Computed values

orthorhombic As1 Ca1 Na1 O4 (Pnma), +4.5% biaxial strain in the (001) plane, other dimensions held by PET-OMat-S (machine-learned potential) (remark: without LO-TO splitting) => highest zone-center phonon frequency 809 cm⁻¹
monoclinic Hf1 Pt1 S4 (P2/m) by PBE+D3(BJ) (remark: without LO-TO splitting) => highest zone-center phonon frequency 347 cm⁻¹
hexagonal Co2 F9 Fe1 K3 (P63/mmc) by r2SCAN => largest spin moment on one atom 3.910 μB
Mn (Fm-3m) by PBEsol (remark: doubtful) => density of states within about 0.2 eV of the Fermi level 1.510 states/eV per atom, mean Fermi velocity 3.947 10⁵ m/s
hexagonal Na2 O4 Ta1 Zn1 (P-6m2) by SevenNet-l3i5 (machine-learned potential) => bulk modulus 63 GPa
monoclinic Hf1 O8 Ti3 (C2/m), +3% uniaxial strain along [010] by GFN1-xTB (tight binding) => mean electron effective mass 1.28 electron masses
AlBSb2 (R3m) by PBE (remark: doubtful) => density of states within about 0.2 eV of the Fermi level 0.048 states/eV per atom
B1 aluminum antimonide by revPBE+D3(BJ) => calculated band gap 0.0 eV [experimental value: AlSb (F-43m): band gap 1.63 eV (300 K)]
tetragonal Co4 Cu1 Pd1 (P4/mmm) by PBE => net magnetic moment 1.3 μB per atom
orthorhombic Br1 Cl1 Li2 (Amm2) by PBEsol => formation energy -1.7 eV per atom
Sn3GeSi2N8 (Pm), +1.6% biaxial strain in the (010) plane, other dimensions held by PBE+D3(BJ) (remark: doubtful) => hole mass (harmonic mean over directions) 2.087 m_e
tetragonal Co1 Si2 Ta1 Zr1 (I-4m2), -2% biaxial strain in the (001) plane by PBE => calculated band gap 0.0 eV
orthorhombic tantalum pentoxide (Cmmm) by PBE (remark: without LO-TO splitting) => highest zone-center phonon frequency 837 cm⁻¹
TiNbCoAl5 (P4/mmm) by PBE => bulk modulus 126 GPa
trigonal Co2 Ge6 Ni1 (P-3m1) by LDA => volume 14 Å³ per atom
rhombohedral Ge1 Sn1 Te2 (R-3m), +2.25% shear strain between [1-100] and [0001] by PBE => calculated smallest direct gap 0.317 eV
WSeTe, sheet, +1% biaxial strain in its plane by PBE0@PBE (remark: doubtful) => ionization potential 5.9 eV
tetragonal B1 Pd5 (I4/mmm) by r2SCAN (remark: doubtful: it includes the strain energy of another functional's geometry) => formation energy -0.1 eV per atom
cubic Mn4 Nb1 Ta1 (F-43m) by SevenNet-0 (machine-learned potential) => bulk modulus 198 GPa
InAl5N6 (R3) by PBEsol => lattice constant a 5.510 Å, lattice constant c 15.33 Å, density 4.125 g/cm³, mean distance to the nearest neighbour 1.912 Å
monoclinic In1 N8 Sc1 Y6 (C2/m), -2.4% uniaxial strain along [001] by LDA => calculated smallest direct gap 0.568 eV
cubic zinc telluride (F-43m) by GW (G0W0@PBE) => calculated band gap 1.7 eV [experimental value: band gap 2.26 eV (298 K)]
Pb6S5Se (C2/m), -1.5% biaxial strain in the (001) plane by r2SCAN => longest distance from Pb to its first shell of neighbours 3.041 Å, strain normal to the (001) plane 1.322 %
rock-salt NaBr (Fm-3m), at 3 GPa by PBEsol => hole mass (harmonic mean over directions) 0.854 m_e